Calculated properties

reaction Ru(cod)(CO)3* → Ru(CO)3* + cod* on Ru(0001) precovered with 10.1 H per nm², 1.59 nm² cell, cod: 1,5-cyclooctadiene by harmonic transition-state theory on optB88-vdW//rev-vdW-DF2 (remark: the same calculation in rev-vdW-DF2 missed its lab check on clean surfaces' barriers; a bond is so stretched that an adsorbate may be little more than its pieces; a ligand is bound by another atom than usual; the search may have missed a lower arrangement of the layer; only an estimate, as no saddle converged; may be too fast, as any rise to the separated fragments isn't counted) -> log10 k_f(200 °C) in s⁻¹ -12.0, log10 k_f(300 °C) in s⁻¹ -7.4, log10 k_f(400 °C) in s⁻¹ -4.1
the reaction IrCp(CO)2* → Ir(CO)2* + (Cp)* on Ir(111) precovered with 5.6 NH per nm², 1.61 nm² cell by harmonic transition-state theory on optB88-vdW//rev-vdW-DF2 (remark: the same calculation in rev-vdW-DF2 missed its lab check on clean surfaces' barriers; the layer rearranges into a lower form than its reference; the layer has a lower arrangement that the search missed; the barrier may be too high, as the path starts above the reactants' lowest state; counts from the reactant's rearranged layer; the top may be too high, as its layer is in a higher form than the reactant's; the search may have missed a lower arrangement of the layer; no saddle was found on the path; may be too fast, as any rise to the separated fragments isn't counted) -> log10 k_f(200 °C) in s⁻¹ -11.7, log10 k_f(300 °C) in s⁻¹ -7.0, log10 k_f(400 °C) in s⁻¹ -3.6
reaction Al(CH3CH(CH2)CH3)(iPr-amd)* → Al(CH3CH(CH2)CH3)* + iPr-amd* on Al-terminated NiAl(100), iPr-amd: N,N'-diisopropylacetamidinate by harmonic transition-state theory on RPBE//rev-vdW-DF2 (remark: DFT didn't follow the whole path) -> log10 k_f(200 °C) in s⁻¹ 5.1, log10 k_f(300 °C) in s⁻¹ 6.6, log10 k_f(400 °C) in s⁻¹ 7.6, log10 of the reverse rate coefficient in s⁻¹ per surface site at 300 °C, for unit coverages of the reacting species -6.1
(CH3)3CNH2* → CH3C(CH2)(CH3)NH2* + H* on EtCp-precovered Mo(110) (2.3 EtCp/nm²), 1.75 nm² surface supercell by harmonic transition-state theory on optB88-vdW//rev-vdW-DF2 (remark: the same calculation in rev-vdW-DF2 missed its lab check on clean surfaces' barriers; may be too fast, as any rise to the separated fragments isn't counted) -> log10 k_f(200 °C) in s⁻¹ 4.4, log10 k_f(300 °C) in s⁻¹ 5.8, log10 k_f(400 °C) in s⁻¹ 6.8
reaction Al(N(CH3)2)(EtCp)* → Al(EtCp)* + N(CH3)2* on Al-terminated Ni2Al3(10-11) by harmonic transition-state theory on optB88-vdW//rev-vdW-DF2 (remark: the same calculation in rev-vdW-DF2 missed its lab check on barriers) -> log10 k_f(200 °C) in s⁻¹ 5.6, log10 k_f(300 °C) in s⁻¹ 6.9, log10 k_f(400 °C) in s⁻¹ 7.9, log10 of the reverse rate coefficient in s⁻¹ per surface site at 300 °C, for unit coverages of the reacting species 6.1
HCOOH* dissociation into HCO* and OH* on F-precovered Rh(111) (9.9 F/nm²), 1.01 nm² surface supercell by harmonic transition-state theory on optB88-vdW//rev-vdW-DF2 (remark: the same calculation in rev-vdW-DF2 missed its lab check on clean surfaces' barriers; the layer rearranges into a higher form than its reference, and a lower one may exist) -> log10 k_f(200 °C) in s⁻¹ -7.3, log10 k_f(300 °C) in s⁻¹ -3.7, log10 k_f(400 °C) in s⁻¹ -1.2, log10 of the reverse rate coefficient in s⁻¹ per surface site at 300 °C, for unit coverages of the reacting species 6.3, common logarithm of the reaction probability per surface collision from the gas phase at 300 °C, layer blocking not included -8.2
reaction ZrHCpCl2* + H* → ZrCpCl2* + H2* on Al-terminated D023-ZrAl3(110) by harmonic transition-state theory on RPBE//rev-vdW-DF2 (remark: a lower minimum lies just before the saddle) -> log₁₀(k_1/s⁻¹), forward step, per site with θ = 1 for each adsorbed reactant, T = 200 °C -1.2, log₁₀(k_1/s⁻¹), forward step, per site with θ = 1 for each adsorbed reactant, T = 300 °C 1.4, log₁₀(k_1/s⁻¹), forward step, per site with θ = 1 for each adsorbed reactant, T = 400 °C 3.3
(CH3)3CNH* dissociation into CH3C(CH3)NH* and CH3* on the Hf/N-terminated HfN(100) surface by harmonic transition-state theory on r2SCAN+rVV10//rev-vdW-DF2 (remark: the same calculation in rev-vdW-DF2 missed its lab check on barriers) -> log10 k_f(200 °C) in s⁻¹ -1.5, log10 k_f(300 °C) in s⁻¹ 1.1, log10 k_f(400 °C) in s⁻¹ 2.9, log10 of the reverse rate coefficient in s⁻¹ per surface site at 300 °C, for unit coverages of the reacting species -3.5
reaction MoH2Cp2* → MoHCp2* + H* on Si-terminated tetragonal MoSi2(112) precovered with 4.8 I per nm², 1.65 nm² surface supercell by harmonic transition-state theory on rev-vdW-DF2 (remark: this method missed its lab check on clean surfaces' barriers; the surface itself rearranges; the layer rearranges into a higher form than its reference, and a lower one may exist; may be too fast, as any rise to the separated fragments isn't counted) -> log10 k_f(200 °C) in s⁻¹ 7.4, log10 k_f(300 °C) in s⁻¹ 8.3, log10 k_f(400 °C) in s⁻¹ 9.0
*CH2 → *CH + *H on the Co/Si-terminated CoSi2(110) facet by harmonic transition-state theory on RPBE//rev-vdW-DF2 (remark: a much lower path may exist) -> log10 k_f(200 °C) in s⁻¹ 0.5, log10 k_f(300 °C) in s⁻¹ 2.7, log10 k_f(400 °C) in s⁻¹ 4.3, log10 of the reverse rate coefficient in s⁻¹ per surface site at 300 °C, for unit coverages of the reacting species 6.0
Al(C2H5)2I* → Al(C2H5)2* + I* step on a θ-CuAl2(101) slab with mixed Al/Cu termination by harmonic transition-state theory on optB88-vdW//rev-vdW-DF2 (remark: the same calculation in rev-vdW-DF2 missed its lab check on barriers; a bond is so stretched that an adsorbate may be little more than its pieces; no saddle was found on the path) -> log10 k_f(200 °C) in s⁻¹ 11.8, log10 k_f(300 °C) in s⁻¹ 12.1, log10 k_f(400 °C) in s⁻¹ 12.3
AlH(CH3)2* dissociation into AlH(CH3)* and CH3* on the Al/Ru-terminated RuAl(110) surface by harmonic transition-state theory on RPBE//rev-vdW-DF2 (remark: it probably has a faster way to split; the saddle is mainly another motion than the bond's breaking) -> log10 k_f(200 °C) in s⁻¹ 12.0, log10 k_f(300 °C) in s⁻¹ 12.1, log10 k_f(400 °C) in s⁻¹ 12.2, log10 of the reverse rate coefficient in s⁻¹ per surface site at 300 °C, for unit coverages of the reacting species 9.3, base-10 logarithm of the reactive sticking coefficient at 300 °C 0.0
reaction IrCl(CO)3* → IrCl(CO)2* + CO* on Si-terminated IrSi(011) (axes b < a < c) precovered with 7.6 CH3 per nm², 1.57 nm² surface supercell by harmonic transition-state theory on optB88-vdW//rev-vdW-DF2 (remark: the same calculation in rev-vdW-DF2 missed its lab check on clean surfaces' barriers; an adsorbed state may be short-lived; the layer rearranges into a higher form than its reference, and a lower one may exist; may be too fast, as any rise to the separated fragments isn't counted) -> log10 k_f(200 °C) in s⁻¹ -1.4, log10 k_f(300 °C) in s⁻¹ 0.6, log10 k_f(400 °C) in s⁻¹ 2.0
step in which adsorbed NH3 and adsorbed O react to give adsorbed NH2 and adsorbed OH on Pt(111) by harmonic transition-state theory on r2SCAN+rVV10//rev-vdW-DF2 (remark: the same calculation in rev-vdW-DF2 missed its lab check on barriers; the saddle is mainly another motion than the bond's breaking) -> log₁₀(k_1/s⁻¹), forward step, per site with θ = 1 for each adsorbed reactant, T = 200 °C -5.9, log₁₀(k_1/s⁻¹), forward step, per site with θ = 1 for each adsorbed reactant, T = 300 °C -2.5, log₁₀(k_1/s⁻¹), forward step, per site with θ = 1 for each adsorbed reactant, T = 400 °C -0.1, log10 of the reverse rate coefficient in s⁻¹ per surface site at 300 °C, for unit coverages of the reacting species 3.5